Computed values

H hopping along Si⁰-Si²⁺-O at a Si(111)/SiO2 interface, model A (entry 8: Si-Si 2.41 Å, Si-O-Si 130°) with charge +1 by DFT-HSE06 => diffusion barrier 1.99 eV
Ge hopping along Si²⁺-O-Si³⁺ at a Si(110)/SiO2 interface, model D (across 12: Si-O-Si 134°) at -0.1% strain by DFT-HSE06 => diffusion barrier 0.75 eV
Si migration via O-Si⁴⁺-O at the Si(110)/SiO2 interface (model D, around site 29, Si-O-Si angles 158° and 144°) by r2SCAN (CP2K, on a learned potential's structure) => diffusion barrier 0.36 eV
S migration along the Si⁰–Si²⁺–O path at the Si(001)/SiO2 interface (model B, entry 45, Si–Si bond length 2.33 Å, Si–O–Si bond angle 149°) by HSE06 (VASP, on relaxed structures, arrangements: 3, test path: True) => diffusion barrier 2.70 eV